DFT results

HSE06 gives ThTaN3 (space group No. 221) a calculated least direct gap of 0.90 eV.

r²SCAN predicts that Ba4MgHgP4 (space group Cm) has an electronic permittivity by r2SCAN of 8.94.

r2SCAN+U+rVV10 gives Fe3(HPO4)2(OH)5·2H2O (space group P1) a net magnetic moment of 0.0 μB per atom.

r²SCAN predicts that CrV3Se4 (space group P2/m) has a largest atomic moment of 3.48 μB, a magnetisation of 0.08 T and a lead of parallel spins over the best other order of -175 meV per magnetic atom.